c-Si, $\mathrm{In_{Si}}$–$\mathrm{Ge_{Si}}$ pair | DFT-HSE06 | pair binding energy for ($\mathrm{Ge_{Si}}$-$\mathrm{In_{Si}}$)$^{-}$ from $\mathrm{Ge_{Si}}^{0}$ + $\mathrm{In_{Si}}^{-}$ (energy cost of separating the pair) 0.03 eV
alpha-quartz SiO$_2$ in P3$_2$21, #154, $\mathrm{Na_{i}}$–$\mathrm{S_{O}}$ pair | DFT-HSE06 (remark: the host may rearrange around Na_i(-1)) | pair binding energy for ($\mathrm{S_{O}}$-$\mathrm{Na_{i}}$)$^{-}$ from $\mathrm{S_{O}}^{0}$ + $\mathrm{Na_{i}}^{-}$ (energy cost of separating the pair) 1.10 eV
2H-AlN, $\mathrm{C_{N}}$–$\mathrm{Be_{Al}}$ pair | DFT-HSE06 | pair binding energy for E$_F$ at midgap (energy cost of separating the pair) -0.72 eV | pair binding energy for E$_F$ at the CBM (energy cost of separating the pair) -0.82 eV | pair binding energy for neutral defects (energy cost of separating the pair) 1.14 eV
CaF$_2$ in Fm$\bar{3}$m, #225, $\mathrm{Na_{Ca}}$–$\mathrm{La_{Ca}}$ pair | PBE0 (remark: the host may rearrange around La_Ca–Na_Ca(-2); the host may rearrange around La_Ca(-1)) | pair binding energy for ($\mathrm{La_{Ca}}$-$\mathrm{Na_{Ca}}$)$^{2-}$ from $\mathrm{La_{Ca}}^{-}$ + $\mathrm{Na_{Ca}}^{-}$ (energy cost of separating the pair) -0.25 eV